Simulation summary

| Compound | Space group | Theory | Fermi-level DOS projected onto Ca 3d orbitals (per eV per Ca atom) | Fermi-level DOS projected onto Ge 4s orbitals (per eV per Ge atom) | Fermi-level DOS projected onto Ge 4p orbitals (per eV per Ge atom) |
|---|---|---|---|---|---|
| CaMg2Ge | P4/nmm | DFT (r2SCAN) | 0.16 | 0.007 | 0.028 |